Si [Fd-3m], ordered alloy with Ge on 1 of 32 Si sites, neutral Si31Ge cell of symmetry I-43m, in tension along [111], other stresses relaxed | HSE06 on r2SCAN geometries (remark: on a coarse k-mesh that may miss the band edges) | band gap at the r2SCAN peak stress (highest occupied to lowest unoccupied level, zero if the solute adds carriers) 0.00 eV
AlN [P63mc], cleavage through a sheet of interstitial H in the (10-10) plane, wurtzite, 3.24 H atoms/nm² (1 per 2 primitive surface cells), charge-neutral supercell, cleaved across an interlayer spacing of 1.79 Å, both faces terminated by Al and N | DFT-r2SCAN (remark: on a k-mesh that may miss the band edges) | calculated E_g with the two halves rigidly pulled apart by 0.25 Å 1.65 eV | calculated E_g with the two halves rigidly pulled apart by 0.45 Å 1.61 eV | calculated E_g with the two halves rigidly pulled apart by 0.65 Å 1.52 eV | calculated E_g with the two halves rigidly pulled apart by 0.9 Å 1.38 eV | calculated E_g with the two halves rigidly pulled apart by 1.4 Å 1.16 eV | calculated E_g with the two halves rigidly pulled apart by 2.2 Å 1.04 eV
Σ21 (111) twist grain boundary in diamond-cubic Ge | DFT-r2SCAN (remark: from thin grains and few k-points, so it can be tenths of an eV off) | calculated energy gap E_g 0.32 eV
GaAs [F-43m], under [100] uniaxial compressive stress | HSE06 on r2SCAN geometries (remark: on a coarse k-mesh that may miss the band edges) | E_g at σ_max(r2SCAN) 0.00 eV
SiO2 [P3121], α-quartz structure, in tension along [2-1-13], other stresses relaxed | DFT-r2SCAN (remark: the indices depend on the axes' setting, which may be turned 180° about c from the usual one; on a k-mesh that may miss the band edges) | calculated band gap at 30% tensile strain 3.26 eV | calculated band gap at 31.2% tensile strain 3.06 eV | calculated band gap at 31.9% tensile strain 2.96 eV
Al2O3 [R-3c], cleavage on the (01-12) plane, corundum-type, cut across the 1.35 Å interlayer gap, O/O terminations | DFT-r2SCAN (remark: on a k-mesh that may miss the band edges) | calculated E_g with the two halves rigidly pulled apart by 1.05 Å 4.52 eV | calculated E_g with the two halves rigidly pulled apart by 1.4 Å 3.90 eV | calculated E_g with the two halves rigidly pulled apart by 1.9 Å 3.40 eV | calculated E_g with the two halves rigidly pulled apart by 2.6 Å 3.16 eV | calculated E_g with the two halves rigidly pulled apart by 3.6 Å 3.20 eV